formula; space group; case; method; remark; result
Ta₂Ni₃; P4/nmm, No. 129; (1 1 0) surface, 4.4 Å thick layer; r²SCAN+rVV10; -; DOS within ~0.2 eV of EF 0.658 states/eV per atom
SrPd2Bi2; P-1; Mg substituting for Bi (5-fold site), 1 in 12; PET-OMAD-S (machine-learned potential); -; substitution energy E_sub 0.34 eV
A15 Mo₃Pt; Pm3̄n, No. 223; Ag-on-Pt substitution (Ag(Pt)), 1 in every 8 substituted; r²SCAN+SOC; -; substitution energy E_sub 2.05 eV
Hf2ZrS3Se3; P31m; sheet, 1 layer; HSEsol+SOC; doubtful; electron affinity 4.97 eV
SrAl₂Ge₂O₈; P3̄, No. 147; -; DFT-HSE06; -; "unit cell dimension a 5.316 Å; c 7.793 Å; crystal density 3.611 g/cc; mean nearest-neighbour distance 1.795 Å; shortest interatomic distance d_min 1.697 Å"
TiNi₇; P6̄m2, No. 187; -; DFT-PBEsol; -; "unit cell dimension a 4.977 Å; c 4.037 Å"
Sc₃Pd₂In₃; P6̄2m, No. 189; (101̄0) surface, 6.4 Å thick layer; r²SCAN+rVV10+SOC; doubtful: it includes the strain energy of another functional's geometry; surface energy 1.73 J m-2
GeSbSe; C2/m, No. 12; -; MACE-MPA-0+D3(BJ) (machine-learned potential); without LO-TO splitting; highest optical phonon frequency at Γ 247 cm^-1
Rb2Co2NiS4; Fmmm; -; DFT-HSE06; -; magnetic moment 0.22 Bohr magnetons per atom
SnSSe; Pmc2₁, No. 26; -; r²SCAN+D3(BJ); -; formation enthalpy -0.50 eV atom⁻¹
NaFeSe2O8; C2/m; F substituting for O (site 3 of 3), 1 in 24; LDA+U; -; "net spin magnetic moment per cell 14 Bohr magnetons; largest single-site spin moment (m_max) 4.051 Bohr magnetons"
CaCu₂Al; -; (112̄0)-oriented film, thickness ≈ 10 Å, Ga substituted for the outermost Al; DFT-HSE06; -; theoretical band gap Eg 0.00 eV
barium orthotitanate; P2₁/c, No. 14; Sc-on-Ba substitution (Sc(Ba)) (6-fold site), 1 in every 8 substituted; DFT-PBEsol; -; "unit cell dimension a 5.917 Å; b 7.661 Å; c 11.98 Å; relative change in volume per atom -2.358 %"
Mg₂Al₂S₃Te₂; P3̄m1, No. 164; -; DFT (LDA); -; volume per atom 23.3 A^3/atom
Zr₂TiS₄Se₂; Cm, No. 8; nanosheet, 2-layer slab; rVV10; -; electron affinity 5.53 eV
ZrTiSe2Te2; -; neutral Ti-on-Te antisite in a sheet, 36-atom cell; DFT-r2SCAN; -; "theoretical widest band gap in the vicinity of the Fermi level 0.206 eV; theoretical gap between the highest occupied and lowest unoccupied levels 0.078 eV"
Sc2Rh5B2Si; P4/mbm; C substituting for B, 1 in 8; DFT-PBEsol; -; substitution energy E_sub 2.09 eV
Ca₂CdAs₂; Cmc2₁, No. 36; (1 1 0) surface, 12.4 Å thick layer; SevenNet-l3i5 (machine-learned potential); -; surface energy 0.76 J m-2
NaLi₂CrO₄; I4̄2m, No. 121; neutral Li-on-Cr antisite (Li(Cr)), 32-atom supercell, elemental reference states; DFT-r2SCAN; -; E_form 7.50 eV
Sc3Ti2TaN6; C2/m; -; DFT-HSE06; -; DOS within ~0.4 eV of EF 0.265 states/eV per atom
CsHF; C2/m, No. 12; K-on-Cs substitution (K(Cs)), 1 in every 8 substituted; DFT-PBEsol; -; substitution energy E_sub 0.05 eV
Co₈N; Fm3̄m, No. 225; P-on-N substitution (P(N)), 1 in every 4 substituted; DFT-PBEsol; -; "DOS within ~0.4 eV of EF 1.089 states/eV per atom; spin polarisation in the vicinity of the Fermi level -51.43 %; net spin magnetic moment per cell 43.05 Bohr magnetons; largest single-site spin moment (m_max) 1.903 Bohr magnetons"
LiMnIrO₆; P312, No. 149; -; BEEF-vdW; doubtful; magnetic moment 0.11 Bohr magnetons per atom
Y₅Pt₄; C2/m, No. 12; -; DFT-PBEsol; -; volume per atom 23.3 A^3/atom